Simulation summary

PdAu4 [Immm] / r2SCAN / lattice parameter along the a axis: 2.944 Å / b-axis length: 4.000 Å / length of lattice vector c: 14.41 Å / density ρ: 17.50 g/cm³ / mean nearest-neighbor separation: 2.839 Å / mean Au–neighbor distance (12 nearest neighbors): 2.889 Å
Al4Se3STe2 [Cm] / HSE06 / lattice parameter along the a axis: 12.73 Å / b-axis length: 7.258 Å / length of lattice vector c: 7.268 Å / density ρ: 3.735 g/cm³ / mean nearest-neighbor separation: 2.398 Å / interaxial angle β in the conventional cell: 123.2 °
Al5Co6Ge [Cmmm] / PBEsol / lattice parameter along the a axis: 4.013 Å / b-axis length: 12.04 Å / length of lattice vector c: 5.658 Å / density ρ: 6.817 g/cm³ / mean nearest-neighbor separation: 2.438 Å / mean Co–neighbor distance (8 nearest neighbors): 2.455 Å
In2Ca2S5, ultrathin sheet / HSE06+D3 / lattice parameter along the a axis: 4.008 Å / mean nearest-neighbor separation: 2.544 Å / thickness d from the bottommost to the topmost atom: 13.15 Å
LiNbFeSn [F-43m] / r2SCAN / lattice parameter along the a axis: 6.120 Å / density ρ: 7.951 g/cm³ / mean nearest-neighbor separation: 2.650 Å / mean Nb–neighbor distance (8 nearest neighbors): 2.650 Å
Cu3KRb2AsP [R3m] / HSE06 / lattice parameter along the a axis: 6.034 Å / length of lattice vector c: 20.37 Å / density ρ: 3.930 g/cm³ / mean nearest-neighbor separation: 2.746 Å / mean Rb–neighbor distance (14 nearest neighbors): 3.597 Å
USbTe [P4/nmm] / PBEsol / lattice parameter along the a axis: 4.247 Å / length of lattice vector c: 8.825 Å / density ρ: 10.17 g/cm³ / mean nearest-neighbor separation: 3.074 Å / mean Sb–neighbor distance (8 nearest neighbors): 3.110 Å; vs experiment: a = 4.321, c = 9.063 Å (ZrSiS type)
SbInO3 [R3c] / r2SCAN / lattice parameter along the a axis: 5.964 Å / length of lattice vector c: 15.38 Å / density ρ: 5.984 g/cm³ / mean nearest-neighbor separation: 2.020 Å / mean Sb–neighbor distance (3 nearest neighbors): 2.000 Å
CaMgSbI, sheet / HSE06+D3 / lattice parameter along the a axis: 4.603 Å / mean nearest-neighbor separation: 2.989 Å / thickness d from the bottommost to the topmost atom: 11.03 Å
tetragonal scheelite bismuth vanadium tetraoxide [I4_1/a] / HSE06 / lattice parameter along the a axis: 5.115 Å / length of lattice vector c: 11.63 Å / density ρ: 7.073 g/cm³ / mean nearest-neighbor separation: 1.833 Å / mean V–neighbor distance (4 nearest neighbors): 1.714 Å; vs experiment: a = 5.147, c = 11.722 Å (tetragonal scheelite type); BiVO4 (pucherite, Pbcn): density 6.69 g/cm³
AlNi2SiGe2 [P1] / r2SCAN / lattice parameter along the a axis: 5.599 Å / b-axis length: 5.600 Å / length of lattice vector c: 5.984 Å / density ρ: 6.360 g/cm³ / mean nearest-neighbor separation: 2.411 Å / mean Al–neighbor distance (10 nearest neighbors): 2.636 Å
PtNiRuV [Pmmm] / r2SCAN / lattice parameter along the a axis: 3.560 Å / b-axis length: 3.726 Å / length of lattice vector c: 3.923 Å / density ρ: 12.95 g/cm³ / mean nearest-neighbor separation: 2.577 Å / mean Ni–neighbor distance (12 nearest neighbors): 2.644 Å